Simulation summary

Q: What does r2SCAN meta-GGA give for orthorhombic RbCu₂S₃ (rubidium copper sulfide) [Cmcm]?
A: The total magnetic moment per atom is 0.00 μ_B/atom.

Q: What does r2SCAN meta-GGA give for NbV3O8 [Cm]?
A: The atomic volume is 12.1 Å3/atom.

Task: estimate the r2SCAN meta-GGA result for hexagonal V₂GaN (vanadium gallium nitride) [P6₃/mmc].
Answer: ρ 6.61 g/cm^3, atomization energy per atom 5.11 eV/atom and DOS(E_F) 0.68 per eV per atom

Q: What does r2SCAN meta-GGA give for the (110) surface plane of tetragonal Fe₂MnGa intermetallic [I4/mmm]?
A: The surface energy per unit area is 1.79 J/m².

Q: What does the RPA on formation and cohesion (on r2SCAN's orbitals) give for hexagonal Cr₂GaC (chromium gallium carbide) [P6₃/mmc]?
A: The RPA atomization energy per atom is 4.40 eV/atom and the ACFDT-RPA formation energy is -0.131 eV/atom.

Task: estimate the r2SCAN+U+rVV10 result for cubic CaCu₃Ge₄O₁₂ [Im-3].
Answer: rigidity modulus 143 GPa and E 358 GPa

Task: estimate the r2SCAN meta-GGA result for tetragonal MgGaAlTe₄ (magnesium gallium aluminum telluride) [I-4].
Answer: total magnetic moment per atom 0.00 μ_B/atom

Q: What does r2SCAN+rVV10 give for the (10-2) surface plane of monoclinic Tl₃S₂ (thallium sulfide) [Pm]?
A: The surface energy per unit area is 0.33 J/m².

Q: What does DFT-LDA give for the (21-32) surface of Zr5Al3N [P63/mcm]?
A: The surface energy per unit area is 2.08 J/m².

Task: estimate the DFT (PBEsol) result for tetragonal Nb₄FeP (niobium iron phosphide) [P4/mcc].
Answer: rigidity modulus 95 GPa and E 248 GPa

Task: estimate the r2SCAN meta-GGA result for the (10-18) surface plane of trigonal Sc₃Cu₂Ga intermetallic [P-3m1].
Answer: work function Φ 3.50 eV

Q: What does r2SCAN meta-GGA give for tetragonal ScRhAu₂ intermetallic [P4/mmm]?
A: The enthalpy of formation is -0.72 eV/atom.